DFT results

1. MnFe4Pt3 (space group Pm), biaxially strained by +2% in the (001) plane: rMS-RPBEl total magnetic moment per atom 0.00 μB/atom
2. RuIr8 (space group I4/mmm), -3% uniaxial strain along [100]: MACE-MPA-0 (machine-learned potential) total energy per atom referenced to zero strain 27.84 meV per atom, σ (uniaxial, tension positive) -21.51 GPa
3. C5FeO5 (space group C2/c), -1% biaxial strain in the (001) plane: r2SCAN+D3(BJ) (remark: doubtful) hole effective mass m_h* harmonically averaged over directions 6.154 mₑ
4. Ti6MnCo (space group I4/mmm): rMS-RPBEl calculated electronic band gap 0.00 eV
5. LiVSe2 (space group P-3m1), pressurized to 4 GPa: LDA+SOC D(E) averaged from about 0.2 eV below to about 0.2 eV above E_F 1.102 states/eV per atom, maximum site-projected spin moment 1.475 Bohr magnetons, highest atom-resolved orbital moment m_L in absolute value 0.083 Bohr magnetons
6. Hf2Ni12Si7 (space group P-3): r2SCAN+rVV10 D(E) averaged from about 0.4 eV below to about 0.4 eV above E_F 0.467 states/eV per atom
7. CdHgZn2Te4 (space group Pm), biaxially strained by +2.4% in the (001) plane: PET-OMat-S (machine-learned potential) V/N 33.9 Å^3/atom
8. Cu2TiSeTe2 (space group Cmc21): BEEF-vdW V/N 22.6 Å^3/atom